| crystal | method | remark | closest As separation at the energetically most favourable adsorption site [angstrom] | vertical adatom height in the most favourable adsorption site, referenced to the clean surface's outermost atom [angstrom] | Bader charge at the lowest-energy site [e] | adatom spin moment magnitude (Hirshfeld) at the preferred adsorption site [μB] |
|---|---|---|---|---|---|---|
| a single Pt adatom on bare InAs(110) | r2SCAN+rVV10 | the adatom is metastable, as it's lower once it enters or rearranges the surface | 2.56 | -0.16 | -0.58 | 0.00 |